crystal	system	theory	remark	configuration-coordinate difference ΔQ between the q = -2 and q = -3 equilibrium geometries [amu^½ Å]	maximum ionic displacement between the -2 and -3 charge states [Å]
cubic indium oxide	missing indium atom, In site in a shell of 6 O, mean radius 2.18 Å, charge states -2 and -3 with net moments of 1 μB and 0 μB respectively, the -2 state being metastable	DD-r2SCAN	one charge is never the lowest (negative U)	3.00	0.17